First-principles data

[RPBE//r2SCAN+rVV10] clean AlAs(001) with the β form of the centred (4×4) reconstruction, reaction AsH3(g) → AsH2* + H* (dissociative adsorption) at the two atoms of one dimer (bare As and bare As), centre dimer within its dimer block, A = 1.28 nm² (remark: not checked against measurements; other bonds change too): final-state energy referenced to the separated reactants = 1.35 eV
[rev-vdW-DF2//r2SCAN+rVV10] hydroxylated HfO₂(1̄11) of the monoclinic phase, with 2.3 terminal and 2.3 bridging OH groups per nm², reaction O-H* + SiH(NMe2)3 → O-SiH(NMe2)2* + HNMe2 (first ligand exchange), cell area 1.31 nm² (remark: not checked against measurements; other bonds change too): overall reaction energy ΔE (isolated reactants → isolated products) = -0.99 eV
[LAK on r2SCAN geometries] amorphous Ga-Zn-O with Ga:Zn = 5:1, Ga atom (bonded to 5 O at 1.85 to 2.21 Å), quenched structure 5, no defects (remark: such values missed their lab check; a learned potential made the glass): NQCC C_Q for Ga-71 = -22.4 MHz
[HSE] tetragonal zirconium dioxide (P4₂/nmc, #137), Sc dopant on a Zr site (ScZr) (remark: less sure for a partly filled d or f shell; the host's gap may be too narrow; not checked against measurements): E(+1/−1) - E_VBM = 1.52 eV
[HSE] rutile germania (P4₂/mnm, #136), N dopant on an O site (NO), net spin moment: 0 μB for charge +3, 1 μB for charge +2 (remark: it has rearranged away from the named sites; one charge is never the lowest (negative U); the same atoms are lower as another defect; a lower electronic state was found; one vibration describes it poorly; from an extrapolated curve; such values missed their lab check): Huang–Rhys S of the final charge state +2 after a vertical transition at the geometry of charge state +3 = 120
[r²SCAN] Si2N2O, recoiling Si atom, sinoite structure, axes c < b < a, bonded to 3 N and 1 O, 200-atom cell at 0 K, kicked about 3° off [001], 12° from pointing at a bonded neighbour, on a line that passes 0.2 Å from the Si atom 4.8 Å ahead, one trajectory after a recoil of 22.6 eV (remark: not checked against measurements): maximum potential energy along the trajectory relative to the perfect crystal = 16.39 eV
[HSE06 on r2SCAN geometries] amorphous In-Zn-O with In:Zn = 1:1, In atom (bonded to 6 O; 3.56 Å from the defect) at an O vacancy (charge +2; the missing O was bonded to 2 In and 2 Zn; nearest metals Zn at 2.1 Å, In at 2.3 Å, Zn at 2.5 Å, In at 3.0 Å and In at 3.6 Å) (remark: such values missed their lab check, which had only other elements; a learned potential made the glass; includes a lasting rearrangement of the glass): ¹¹⁵In quadrupolar coupling constant C_Q = 199 MHz
[G0W0@ωB97X-D3(BJ)//ωB97X-D3(BJ)] gaseous TeMe(SiH3), name: methyl(silyl)tellurium: IE of occupied level 1, numbered from the top with degenerate levels merged = 8.1 eV
[TASK on r2SCAN geometries] In₂O₃:Te (Ia-3, [Te] = 9.5×10²⁰ cm⁻³, 3.12% of In sites), neutral impurity under periodic boundary conditions, site surrounded by 6 O, site-symmetry group 3, cell held at the undoped r2SCAN lattice, without spin-orbit coupling (remark: the same calculation in HSE06 missed its lab check; another form is close in energy, and other methods may prefer it): theoretical band gap change of the undoped host at the same electron concentration in a jellium background = -0.053 eV, increase in the absorption threshold energy on adding the same number of electrons to the undoped host in jellium = 1.084 eV, Drude effective mass of the pure host with as many conduction electrons on a homogeneous positive background = 0.395 m₀, unscreened Drude plasma energy with the dopants replaced by jellium at the same free-electron density = 1.83 eV
[HSE06 ΔSCF on r2SCAN geometries] amorphous oxide with a metal composition of In:Ga:Zn = 5:1:6, nearest metal to an H on metal at interstitial H (charge -1) (remark: not checked against measurements; a learned potential made the glass; some sites include a lasting rearrangement of the glass; most sites probably have a lower form): 1σ spread of the In 3d core-level binding-energy shift over 9 sites where that atom is In = 0.23 eV, 1σ spread of the Zn 2p core-level binding-energy shift over 18 sites where that atom is Zn = 0.25 eV
[HSE06//r2SCAN+rVV10] GaN(101̄0) slab with 4.1 HBr per nm² adsorbed on its originally bare surface, 0.99 nm² supercell: highest occupied state of the slab's upper half relative to the vacuum level = -7.65 eV, E_LUMO − E_vac for the upper half of the slab = -3.66 eV
[r²SCAN] amorphous In-Ga-Zn oxide (In:Ga:Zn = 2:1:1), O atom (bonded to 1 In and 2 Ga; 3.00 Å from the defect) at an O vacancy (charge +2; the missing O was bonded to 1 In, 2 Ga and 1 Zn; nearest metals In at 1.9 Å, Ga at 2.2 Å, Zn at 2.2 Å, Ga at 2.3 Å and Zn at 2.9 Å) (remark: such values missed their lab check; a learned potential made the glass): oxygen-17 quadrupolar coupling C_Q = 4.90 MHz, EFG tensor asymmetry = 0.44
[r²SCAN] argon impurity at the CSL Σ5 (310)[001] symmetric tilt boundary in fcc copper, replacing Cu at the most open boundary site, coverage of one solute atom per 0.81 nm² (remark: this method missed its lab check): segregation energy relative to a substitutional site in bulk Cu (negative = favorable segregation) = -1.70 eV
[r2SCAN with semicore states] amorphous In-Zn oxide (In:Zn = 5:1), O atom (bonded to 4 In at 2.10 to 2.40 Å), defect-free, quenched sample 3 (remark: such values missed their lab check; a learned potential made the glass): oxygen-17 quadrupolar coupling C_Q = -2.36 MHz
[PBEsol ΔSCF on r2SCAN+rVV10 geometries] clean NiSi(010) (Pnma setting, b the shortest axis), Cl atom (bonded to P) of intact adsorbed PCl3, surface coverage 0.89 nm⁻² (remark: its lab check passed, but had no case like this; the thin slab distorts; the surface is metastable, as it has a lower form; at best metastable, as a reacted form is lower): Cl 2p3/2 binding energy (referenced to the Fermi level, calibrated to one measured line) = 198.68 eV
[HSE06 ΔSCF on r2SCAN+rVV10 geometries] Ge(100)-(2×1) with one SH and one H coadsorbed on each dimer in a non-alternating arrangement along the row, C atom (in C2H5Zn; bonded to 2 H, C and Zn) of the adsorbed product of the step S-H* + ZnEt2 → S-ZnEt* + C2H6, surface coverage 0.78 nm⁻² (remark: its lab check passed, but had no case like this; the product may have lower forms): binding energy E_b of the carbon 1s level with respect to the vacuum level of the surface without adsorbates (calibrated to one measured line) = 288.39 eV
[optB88-vdW//rev-vdW-DF2] SiHCl₃ on the Si-terminated (110) surface of Mo₃Si precovered with 14.8 F/nm², supercell area of 1.35 nm² (remark: the same calculation in rev-vdW-DF2 missed its lab check on clean surfaces; the surface itself rearranges; the layer rearranges into a lower form than its reference; may include a further rebuilding of the surface): adsorption energy E_ads (negative = bound) = -0.46 eV
[r²SCAN] zinc-blende silicon carbide, Te–vacancy pair moving on the Si sublattice, path: the lowest for long-range travel, charge +1 (remark: not checked against measurements): migration energy = 5.65 eV
[DD-PBE0 on HSE06 geometries] hexagonal lanthana, N-N pair (NO–NO), charge +1, spin 1/2, on the O site with 6 La at a mean 2.73 Å and the O site with 4 La at a mean 2.39 Å, about Cs symmetry, nucleus: La with 6 O at 2.33 to 2.73 Å and 1 N at 2.91 Å, 2.91 Å from the atom with the most spin, mean of 2 alike (remark: this charge is never the stable one): local spin population from Voronoi analysis = 0.005 electrons
[optB88-vdW//rev-vdW-DF2] reaction Al(N(CH3)2)2(CH3O)* → Al(N(CH3)2)(CH3O)* + N(CH3)2* on Al-terminated D023-ZrAl3(110) (remark: the same calculation in rev-vdW-DF2 missed its lab check): reaction barrier measured from the adsorbed reactant = 0.83 eV, transition-state energy referenced to the vapour-phase reactant = -2.63 eV
[TASK on r2SCAN geometries] GaN:Sn (P63mc, [Sn] = 2.7×10²¹ cm⁻³, 6.25% of N sites), periodic neutral impurities, r2SCAN lattice of the undoped host, spin-orbit coupling neglected (remark: not checked against measurements; one dopant per cell can't show mixed charge states): free-carrier-to-dopant ratio n_free/N_dop (carriers in host bands) = 0.00
[CCSD(T)//ωB97X-D3(BJ)] gas-phase dissociative ionization e⁻ + LaH(OEt)2 → LaH(OEt) + OEt⁺ (rearranged) + 2 e⁻ (remark: not checked against measurements): thermochemical threshold at 0 K = 11.18 eV
[r²SCAN] amorphous InGaZnO₄ generated with a cooling rate of 270 K/ps, In atom (neighbours O at 2.04, 2.07, 2.10, 2.19 and 2.45 Å; nearest metal Zn at 2.87 Å; 6.17 Å from the defect) at an O vacancy holding one H (charge 0; as H on metal; the missing O was bonded to 2 In and 1 Zn; nearest metals In at 2.0 Å, Zn at 2.1 Å, In at 2.6 Å, Ga at 3.2 Å and Ga at 3.3 Å) (remark: not checked against measurements; a learned potential made the glass; it may ionize in a larger cell; this method's Ga and In couplings were 30 to 70% too small in two measured radicals; the isotropic part lacks core polarization; this form is never the stable one in HSE06): ¹¹⁵In isotropic hyperfine coupling constant = 219 MHz, principal value of A(¹¹⁵In) with the smallest magnitude = 216 MHz, principal ¹¹⁵In hyperfine coupling constant of intermediate magnitude = 216 MHz, principal ¹¹⁵In hyperfine coupling constant of greatest magnitude = 224 MHz
[r²SCAN] amorphous Ga2O3, O atom (bonded to 3 Ga; 2.89 Å from the defect) at an O vacancy (charge +2; the missing O was bonded to 3 Ga; nearest metals Ga at 1.8 Å, Ga at 2.5 Å, Ga at 2.5 Å, Ga at 2.5 Å and Ga at 3.1 Å) (remark: such values missed their lab check; a learned potential made the glass; includes a lasting rearrangement of the glass): oxygen-17 quadrupolar coupling C_Q = 7.11 MHz, EFG tensor asymmetry = 0.19
[r2SCAN ΔSCF on r2SCAN+rVV10 geometries] F/Si(111) (1 ML, one F on each top Si), C atom (in C2H6AlCl; bonded to 3 H and Al; one of 2 alike) of reacted AlMe2Cl (turned into C2H6AlClF (with F from the slab, on Si)), surface coverage 0.87 nm⁻² (remark: not checked against measurements; an idealized termination; other products may be lower): C 1s binding energy shift relative to C bonded to 3 H and Al in gas-phase AlMe2Cl = -0.81 eV, carbon 1s initial-state core-level shift relative to C bonded to 3 H and Al in gaseous AlMe2Cl = 0.31 eV, final-state relaxation contribution to the C 1s BE shift with respect to the C atom bonded to 3 H and Al in the gas-phase dimethylaluminum chloride molecule = -1.12 eV
[rev-vdW-DF2] WOF₄ adsorbed on the silicon-terminated (112) face of tetragonal WSi₂ already covered with 14.5 fluorine atoms per square nanometer, supercell area of 1.24 nm² (remark: this method missed its lab check on clean surfaces; the surface itself rearranges; the layer has a lower arrangement that the search missed; may include a further rebuilding of the surface): adsorption energy E_ads (negative = bound) = -0.51 eV
[r2SCAN+rVV10] a shorted capacitor of polar (Pca21) Hf0.5Zr0.5O2 (001) between Ta-ended TaN(111) electrodes, 8 cation planes thick, ordered alloy, rock-salt TaN strained to fit the film, abrupt single-domain model, polarization counted from cubic fluorite, with 1/2 O removed for each outermost cation at its top interface, polarized toward the top interface, planes counted from the interface that the polarization points away from (remark: not checked against measurements; an electrode reconstructed): mean QTAIM charge of the cations in cation plane 7 = 2.64 e, mean QTAIM charge of the cations in cation plane 8 = 1.88 e
[r2SCAN ΔSCF on r2SCAN+rVV10 geometries] clean C54 TiSi₂(001) surface, surface Ti atom (bonded to 7 Si, and to F and C of the adsorbate; level with the adsorbate-free surface's top heavy atom; one of 2 alike) beside intact adsorbed CF2, surface coverage 0.64 nm⁻² (remark: its lab check passed, but had no case like this; the thin slab distorts; the surface is metastable, as it has a lower form; its calibration, in a metal, may not carry over; at best metastable, as a reacted form is lower): Ti 2p3/2 binding energy (referenced to the Fermi level, calibrated to one measured line) = 453.87 eV
[r2SCAN+rVV10 on rescaled PBEsol geometries] cubic nickel (Fm3̄m, #225), {100}-microfaceted close-packed step (A step) on the (111) surface, non-reconstructed (223) vicinal slab, 1 ML step height, 9.9 Å terrace width (remark: such dipoles came out smaller than the few measured ones): step-edge dipole p_step per unit cell along the step (positive if the work function drops) = 0.128 D
[HSE06 on r2SCAN geometries] amorphous oxide with a metal composition of In:Ga:Zn = 2:1:3, In atom (bonded to 5 O; 3.74 Å from the defect) at interstitial H (charge +1; as a hydroxyl; nearest metals Zn at 2.2 Å, Zn at 2.4 Å, Zn at 2.4 Å, Zn at 2.5 Å and Zn at 3.2 Å) (remark: such values missed their lab check, which had only other elements; a learned potential made the glass; includes a lasting rearrangement of the glass): ¹¹⁵In quadrupolar coupling constant C_Q = 225 MHz
[harmonic transition-state theory on optB88-vdW//rev-vdW-DF2] dissociation of adsorbed Ta(CH₃)₂(NH₂)Cl₂ to adsorbed Ta(CH₃)₂Cl₂ and NH₂ on N-terminated ε-TaN(101̄1) (remark: the same calculation in rev-vdW-DF2 missed its lab check on barriers): log10(k_rev/s⁻¹) at 300 °C, per site at unit coverages = 4.3
[HSE06 on r2SCAN geometries] amorphous In-Ga-O with In:Ga = 1:1, In atom (bonded to 5 O; 3.51 Å from the defect) at interstitial H (charge -1; as a hydroxyl; nearest metals Ga at 2.3 Å, Ga at 2.6 Å, In at 2.6 Å, In at 2.9 Å and Ga at 3.1 Å) (remark: such values missed their lab check, which had only other elements; a learned potential made the glass; metals trap two of the electrons, and in HSE06 such forms are almost never as stable as charge +1; includes a lasting rearrangement of the glass): ¹¹⁵In quadrupolar coupling constant C_Q = 281 MHz